Calculations on GaAl3N3P (space group P3m1) with MACE-MPA-0 (machine-learned potential) yield an E_f of -0.97 eV atom⁻¹.